Simulation summary

Q: What does r²SCAN give for the (101) surface of ErAsTe [Pnma] (ending in ErTe over Te)?
A: The surface formation energy is 0.67 J m-2.

Task: estimate the r²SCAN result for a (101)-oriented surface of CaNi2Ge2 [I4/mmm] (a half layer of Ca termination above Ni).
Answer: surface formation energy 1.30 J m-2

Q: What does r²SCAN give for a (101)-oriented surface of GdPS [Pnma] (Gd termination above Gd and S)?
A: The surface formation energy is 0.69 J m-2.

Task: estimate the r²SCAN result for a (110)-oriented surface of Ta3Zn2N [P4132] (2 Ta termination above 2 Zn).
Answer: surface formation energy 2.57 J m-2

Q: What does r²SCAN give for a (100)-oriented surface of TlPrMo2O8 [P4/nnc] (2 O termination above 2 O and TlPrMo2)?
A: The surface formation energy is 0.43 J m-2.

Task: estimate the r²SCAN result for the (101) surface of KNaGdNbO5 [P4/nmm] (ending in half a plane of Na over 2 O).
Answer: surface formation energy 0.62 J m-2

Task: estimate the r²SCAN result for the (100) surface of LaTa3O9 [C2/m] (ending in half a plane of O over 2 O and Ta).
Answer: surface formation energy 1.39 J m-2

Task: estimate the r²SCAN result for the (101) surface of Sr3AlO4F [I4/mcm] (ending in half a plane of O2F over Sr, O, SrAl, O, Sr, O2F and Sr).
Answer: surface formation energy 0.91 J m-2